We ran r2SCAN on Th2ScB6C3 in P6/mmm and found that its crystal density is 7.43 g/cm^3, its signed distance to the hull of all other phases (positive above) is -53 meV per atom, its energy of cohesion is 7.00 eV/atom and its total DOS at the Fermi energy is 0.23 per eV per atom.

When CuAlTe2 in I-42d is calculated with r2SCAN, the crystal density is 5.24 g/cm^3, the signed distance to the hull of all other phases (positive above) is -46 meV per atom and the energy of cohesion is 3.43 eV/atom. Measurements on it find a density of 5.47 g/cm³ (chalcopyrite, 298 K).

We ran r2SCAN on NaSbO3 in Cmcm and found that its crystal density is 5.44 g/cm^3, its signed distance to the hull of all other phases (positive above) is 52 meV per atom and its energy of cohesion is 4.17 eV/atom. In experiments on NaSbO3 (brizziite, R-3), the density is 4.95 g/cm³ (calculated from X-ray cell).

We ran rev-vdW-DF2 on Hf2B2Bi in #187 and found that its crystal density is 12.87 g/cm^3, its signed distance to the hull of all other phases (positive above) is 150 meV per atom and its total DOS at the Fermi energy is 0.37 per eV per atom.

We ran r2SCAN+D4 on bismuth(I) chloride (BiCl) in #12 and found that its crystal density is 6.35 g/cm^3.

When Na2TiWO6 in #14 is calculated with r2SCAN, the crystal density is 5.64 g/cm^3, the signed distance to the hull of all other phases (positive above) is 14 meV per atom and the energy of cohesion is 5.81 eV/atom.

When Au2Ga2Te in #139 is calculated with PBEsol, the crystal density is 11.02 g/cm^3 and the total DOS at the Fermi energy is 0.39 per eV per atom.

We ran PBE on Nb6V7 in #166 and found that its crystal density is 7.36 g/cm^3, its signed distance to the hull of all other phases (positive above) is 28 meV per atom, its energy of cohesion is 6.14 eV/atom and its total DOS at the Fermi energy is 1.27 per eV per atom.

We ran r2SCAN+rVV10 on Cs6PdAu4H18 in #139 and found that its crystal density is 5.35 g/cm^3, its signed distance to the hull of all other phases (positive above) is 0 meV per atom and its energy of cohesion is 2.56 eV/atom.

When KBaNbO4 in #62 is calculated with r2SCAN, the crystal density is 4.18 g/cm^3, the signed distance to the hull of all other phases (positive above) is 8 meV per atom and the energy of cohesion is 5.83 eV/atom.

When actinium trihydride (AcH3) in #176 is calculated with r2SCAN, the crystal density is 5.26 g/cm^3, the signed distance to the hull of all other phases (positive above) is 111 meV per atom and the energy of cohesion is 3.20 eV/atom.

We ran r2SCAN+rVV10 on Na2Al2Sb2O7 in #164 and found that its crystal density is 3.76 g/cm^3, its signed distance to the hull of all other phases (positive above) is 46 meV per atom and its energy of cohesion is 4.99 eV/atom.

We ran r2SCAN on BiSnTe in #164 and found that its crystal density is 7.65 g/cm^3, its signed distance to the hull of all other phases (positive above) is 88 meV per atom, its energy of cohesion is 2.69 eV/atom and its total DOS at the Fermi energy is 0.04 per eV per atom.

When NaIn(OH)4 in #1 is calculated with PBEsol, the crystal density is 3.60 g/cm^3.

When NaBi3O4Cl2 in #38 is calculated with r2SCAN+rVV10, the crystal density is 7.20 g/cm^3, the signed distance to the hull of all other phases (positive above) is -17 meV per atom and the energy of cohesion is 3.86 eV/atom.

We ran r2SCAN+rVV10 on La4P3Se in #221 and found that its crystal density is 5.46 g/cm^3, its signed distance to the hull of all other phases (positive above) is 13 meV per atom, its energy of cohesion is 5.76 eV/atom and its total DOS at the Fermi energy is 0.24 per eV per atom.